* ordered CdGe0.5Si0.5P2 in I-4, No. 82, Ni at an interstitial site: the study of a defect (r²SCAN, against HSE06's band edges) ΔH_f of the defect at E_F = E_VBM + E_g/2 in its most favorable growth limit 1.54 eV, ΔE_f of the interstitial (E_F at mid-gap, μ of the pure element) 0.90 eV